scalar-relativistic CCSD(T) gives the F–Br pair (neutral atoms, isolated) (lowest potential curve found, separated-atom asymptote set to zero) (remark: not checked against measurements) an interaction potential at an internuclear distance of 0.45 Å of 878.5 eV, an interaction potential at an internuclear distance of 0.5 Å of 650.3 eV, an interaction potential at an internuclear distance of 0.6 Å of 377.9 eV, an interaction potential at an internuclear distance of 0.7 Å of 223.8 eV, an interaction potential at an internuclear distance of 0.8 Å of 129.4 eV and an interaction potential at an internuclear distance of 0.9 Å of 73.29 eV.
scalar-relativistic CCSD(T) gives the K–Sc pair (neutral atoms, isolated) (lowest potential curve found, separated-atom asymptote set to zero) (remark: not checked against measurements) an interaction potential at an internuclear distance of 2 Å of 3.334 eV, an interaction potential at an internuclear distance of 2.2 Å of 1.976 eV, an interaction potential at an internuclear distance of 2.4 Å of 1.255 eV, an interaction potential at an internuclear distance of 2.6 Å of 0.830 eV and an interaction potential at an internuclear distance of 2.8 Å of 0.573 eV.
scalar-relativistic ωB97M-V gives the Ne–Pb pair (neutral atoms, isolated) (lowest potential curve found, separated-atom asymptote set to zero) (remark: not checked against measurements; lacks spin-orbit coupling, which matters here) an interaction potential at an internuclear distance of 2.6 Å of 0.091 eV and an interaction potential at an internuclear distance of 2.8 Å of 0.018 eV.
scalar-relativistic CCSD(T) predicts that the Se–Mo pair (neutral atoms, isolated) (lowest potential curve found, separated-atom asymptote set to zero) (remark: not checked against measurements) has an interaction potential at an internuclear distance of 1 Å of 170.6 eV, an interaction potential at an internuclear distance of 1.1 Å of 110.4 eV, an interaction potential at an internuclear distance of 1.3 Å of 45.77 eV, an interaction potential at an internuclear distance of 1.4 Å of 28.34 eV, an interaction potential at an internuclear distance of 1.5 Å of 16.66 eV and an interaction potential at an internuclear distance of 1.6 Å of 9.031 eV.
scalar-relativistic Hartree-Fock predicts that the As–Ag pair (neutral atoms, isolated) (lowest potential curve found, separated-atom asymptote set to zero) (remark: not checked against measurements) has an interaction potential at an internuclear distance of 0.3 Å of 9544.4 eV, an interaction potential at an internuclear distance of 0.4 Å of 4498.6 eV, an interaction potential at an internuclear distance of 0.45 Å of 3218.2 eV, an interaction potential at an internuclear distance of 0.5 Å of 2286.2 eV, an interaction potential at an internuclear distance of 0.6 Å of 1238.3 eV and an interaction potential at an internuclear distance of 0.7 Å of 731.5 eV.
scalar-relativistic MP2 predicts that the S–Au pair (neutral atoms, isolated) (lowest potential curve found, separated-atom asymptote set to zero) (remark: not checked against measurements) has an interaction potential at an internuclear distance of 0.45 Å of 2456.3 eV, an interaction potential at an internuclear distance of 0.5 Å of 1777.5 eV, an interaction potential at an internuclear distance of 0.6 Å of 994.3 eV, an interaction potential at an internuclear distance of 0.7 Å of 591.8 eV, an interaction potential at an internuclear distance of 0.8 Å of 358.3 eV and an interaction potential at an internuclear distance of 0.9 Å of 217.7 eV.
scalar-relativistic PBE0 gives the Zn–Os pair (neutral atoms, isolated) (lowest potential curve found, separated-atom asymptote set to zero) (remark: not checked against measurements; lacks spin-orbit coupling, which matters here) an interaction potential at an internuclear distance of 1.6 Å of 11.08 eV, an interaction potential at an internuclear distance of 1.8 Å of 4.104 eV, an interaction potential at an internuclear distance of 2 Å of 0.903 eV, an interaction potential at an internuclear distance of 2.2 Å of -0.314 eV and an interaction potential at an internuclear distance of 2.4 Å of -0.627 eV.
scalar-relativistic r2SCAN gives the Ni–Hg pair (neutral atoms, isolated) (lowest potential curve found, separated-atom asymptote set to zero) (remark: not checked against measurements) an interaction potential at an internuclear distance of 0.8 Å of 464.4 eV, an interaction potential at an internuclear distance of 0.9 Å of 283.7 eV, an interaction potential at an internuclear distance of 1 Å of 178.4 eV, an interaction potential at an internuclear distance of 1.1 Å of 114.1 eV, an interaction potential at an internuclear distance of 1.2 Å of 73.42 eV and an interaction potential at an internuclear distance of 1.3 Å of 47.00 eV.
scalar-relativistic Hartree-Fock predicts that the Fe–Cu pair (neutral atoms, isolated) (lowest potential curve found, separated-atom asymptote set to zero) (remark: not checked against measurements) has an interaction potential at an internuclear distance of 0.25 Å of 8052.0 eV, an interaction potential at an internuclear distance of 0.3 Å of 5210.3 eV, an interaction potential at an internuclear distance of 0.35 Å of 3559.3 eV, an interaction potential at an internuclear distance of 0.4 Å of 2484.0 eV, an interaction potential at an internuclear distance of 0.45 Å of 1699.5 eV and an interaction potential at an internuclear distance of 0.5 Å of 1185.6 eV.
scalar-relativistic Hartree-Fock gives the Mg–Ru pair (neutral atoms, isolated) (lowest potential curve found, separated-atom asymptote set to zero) (remark: not checked against measurements) an interaction potential at an internuclear distance of 0.2 Å of 9750.4 eV, an interaction potential at an internuclear distance of 0.25 Å of 5985.2 eV, an interaction potential at an internuclear distance of 0.3 Å of 3906.8 eV, an interaction potential at an internuclear distance of 0.35 Å of 2697.4 eV, an interaction potential at an internuclear distance of 0.4 Å of 1943.5 eV and an interaction potential at an internuclear distance of 0.45 Å of 1415.6 eV.
scalar-relativistic r2SCAN predicts that the V–Nb pair (neutral atoms, isolated) (lowest potential curve found, separated-atom asymptote set to zero) (remark: not checked against measurements; r2SCAN's free V atom has a configuration that isn't the lowest in CCSD(T)) has an interaction potential at an internuclear distance of 1.5 Å of 2.823 eV, an interaction potential at an internuclear distance of 1.6 Å of -0.261 eV and an interaction potential at an internuclear distance of 1.8 Å of -2.230 eV.
scalar-relativistic PBE0 gives the He–In pair (neutral atoms, isolated) (lowest potential curve found, separated-atom asymptote set to zero) (remark: not checked against measurements) an interaction potential at an internuclear distance of 2.2 Å of 0.330 eV, an interaction potential at an internuclear distance of 2.4 Å of 0.168 eV, an interaction potential at an internuclear distance of 2.6 Å of 0.081 eV and an interaction potential at an internuclear distance of 2.8 Å of 0.036 eV.
scalar-relativistic Hartree-Fock gives an isolated pair of neutral Ge and Br atoms (lowest electronic state found, relative to the separate atoms) (remark: not checked against measurements) an interaction potential at an internuclear distance of 1.2 Å of 55.35 eV, an interaction potential at an internuclear distance of 1.3 Å of 36.29 eV, an interaction potential at an internuclear distance of 1.4 Å of 23.29 eV, an interaction potential at an internuclear distance of 1.5 Å of 14.41 eV, an interaction potential at an internuclear distance of 1.6 Å of 8.380 eV and an interaction potential at an internuclear distance of 1.8 Å of 1.656 eV.
scalar-relativistic CCSD(T) gives the N–Cd pair (neutral atoms, isolated) (lowest potential curve found, separated-atom asymptote set to zero) (remark: not checked against measurements) an interaction potential at an internuclear distance of 1.6 Å of 3.304 eV, an interaction potential at an internuclear distance of 1.8 Å of 1.450 eV, an interaction potential at an internuclear distance of 2 Å of 0.482 eV and an interaction potential at an internuclear distance of 2.2 Å of 0.187 eV.
scalar-relativistic PBE0 gives the Ca–In pair (neutral atoms, isolated) (lowest potential curve found, separated-atom asymptote set to zero) (remark: not checked against measurements) an interaction potential at an internuclear distance of 0.6 Å of 997.8 eV, an interaction potential at an internuclear distance of 0.7 Å of 580.0 eV, an interaction potential at an internuclear distance of 0.8 Å of 352.4 eV, an interaction potential at an internuclear distance of 0.9 Å of 225.6 eV, an interaction potential at an internuclear distance of 1 Å of 150.3 eV and an interaction potential at an internuclear distance of 1.1 Å of 102.6 eV.
scalar-relativistic LDA predicts that the Sc–Ta pair (neutral atoms, isolated) (lowest potential curve found, separated-atom asymptote set to zero) (remark: not checked against measurements; lacks spin-orbit coupling, which matters here) has an interaction potential at an internuclear distance of 1 Å of 129.6 eV, an interaction potential at an internuclear distance of 1.1 Å of 79.96 eV, an interaction potential at an internuclear distance of 1.2 Å of 49.30 eV, an interaction potential at an internuclear distance of 1.3 Å of 29.08 eV, an interaction potential at an internuclear distance of 1.4 Å of 16.09 eV and an interaction potential at an internuclear distance of 1.5 Å of 7.877 eV.
scalar-relativistic PBE0 predicts that the I–Lu pair (neutral atoms, isolated) (lowest potential curve found, separated-atom asymptote set to zero) (remark: not checked against measurements) has an interaction potential at an internuclear distance of 0.4 Å of 8211.5 eV, an interaction potential at an internuclear distance of 0.45 Å of 5642.9 eV, an interaction potential at an internuclear distance of 0.5 Å of 4003.3 eV, an interaction potential at an internuclear distance of 0.6 Å of 2169.9 eV, an interaction potential at an internuclear distance of 0.7 Å of 1237.6 eV and an interaction potential at an internuclear distance of 0.8 Å of 730.3 eV.
scalar-relativistic ωB97M-V predicts that the La–Os pair (neutral atoms, isolated) (lowest potential curve found, separated-atom asymptote set to zero) (remark: not checked against measurements; lacks spin-orbit coupling, which matters here) has an interaction potential at an internuclear distance of 1.1 Å of 193.1 eV, an interaction potential at an internuclear distance of 1.2 Å of 117.4 eV, an interaction potential at an internuclear distance of 1.3 Å of 70.34 eV, an interaction potential at an internuclear distance of 1.4 Å of 40.86 eV, an interaction potential at an internuclear distance of 1.5 Å of 22.29 eV and an interaction potential at an internuclear distance of 1.6 Å of 10.68 eV.
scalar-relativistic ωB97M-V predicts that an isolated pair of neutral Ga and Os atoms (lowest electronic state found, relative to the separate atoms) (remark: not checked against measurements) has an interaction potential at an internuclear distance of 0.35 Å of 8166.6 eV, an interaction potential at an internuclear distance of 0.4 Å of 5543.3 eV, an interaction potential at an internuclear distance of 0.45 Å of 3897.1 eV, an interaction potential at an internuclear distance of 0.5 Å of 2801.7 eV, an interaction potential at an internuclear distance of 0.6 Å of 1472.7 eV and an interaction potential at an internuclear distance of 0.7 Å of 803.7 eV.
scalar-relativistic CCSD(T) predicts that the Co–As pair (neutral atoms, isolated) (lowest potential curve found, separated-atom asymptote set to zero) (remark: not checked against measurements; less sure, as one determinant describes the pair poorly) has an interaction potential at an internuclear distance of 1 Å of 98.43 eV.
scalar-relativistic r2SCAN predicts that an isolated pair of neutral N and W atoms (lowest electronic state found, relative to the separate atoms) (remark: not checked against measurements; lacks spin-orbit coupling, which matters here) has an interaction potential at an internuclear distance of 1.4 Å of -3.019 eV and an interaction potential at an internuclear distance of 1.5 Å of -5.138 eV.
scalar-relativistic ωB97M-V predicts that an isolated pair of neutral Co and Os atoms (lowest electronic state found, relative to the separate atoms) (remark: not checked against measurements; lacks spin-orbit coupling, which matters here) has an interaction potential at an internuclear distance of 1 Å of 136.5 eV, an interaction potential at an internuclear distance of 1.1 Å of 80.37 eV, an interaction potential at an internuclear distance of 1.2 Å of 46.99 eV, an interaction potential at an internuclear distance of 1.3 Å of 27.30 eV, an interaction potential at an internuclear distance of 1.4 Å of 15.85 eV and an interaction potential at an internuclear distance of 1.5 Å of 9.293 eV.
scalar-relativistic PBE0 gives the Fe–Cd pair (neutral atoms, isolated) (lowest potential curve found, separated-atom asymptote set to zero) (remark: not checked against measurements) an interaction potential at an internuclear distance of 0.3 Å of 7979.4 eV, an interaction potential at an internuclear distance of 0.35 Å of 5366.8 eV, an interaction potential at an internuclear distance of 0.4 Å of 3737.4 eV, an interaction potential at an internuclear distance of 0.45 Å of 2691.4 eV, an interaction potential at an internuclear distance of 0.5 Å of 1979.7 eV and an interaction potential at an internuclear distance of 0.6 Å of 1050.7 eV.
scalar-relativistic CCSD(T) gives the P–Xe pair (neutral atoms, isolated) (lowest potential curve found, separated-atom asymptote set to zero) (remark: not checked against measurements) an interaction potential at an internuclear distance of 1.8 Å of 8.523 eV, an interaction potential at an internuclear distance of 2 Å of 4.378 eV, an interaction potential at an internuclear distance of 2.2 Å of 2.589 eV, an interaction potential at an internuclear distance of 2.4 Å of 1.873 eV, an interaction potential at an internuclear distance of 2.6 Å of 1.419 eV and an interaction potential at an internuclear distance of 2.8 Å of 0.808 eV.